Simulation summary

Cd3MgS2Te2 (Pm)
functional: r2SCAN
average distance from the Cd site to its 4 nearest neighbors: 2.682 Å

Ag2CdGeS3Se (Cm)
functional: HSE06
average distance from the Cd site to its 4 nearest neighbors: 2.600 Å

Cd2SeTe3Zn2 (Cm)
functional: r2SCAN
average distance from the Cd site to its 4 nearest neighbors: 2.780 Å

BiCa2Cd2P2SbSr2 (Cm)
functional: HSE06
average distance from the Cd site to its 4 nearest neighbors: 2.817 Å

Au2CdSeSnTe3 (Cm)
functional: PBEsol
average distance from the Cd site to its 4 nearest neighbors: 2.794 Å